Computed values

| Formula | Space group | System | Method | Bond length P-P (at the defect, 64-site cell, one k-point) [Å] |
|---|---|---|---|---|
| zinc-blende InP | F-43m | interstitial P, charge 0, Cs symmetry | HSE06 at r2SCAN's lattice | 2.138 |